DFT results

According to r2SCAN+rVV10, CuHgPCl in C2/m has a volume per atom of 22.4 A^3/atom.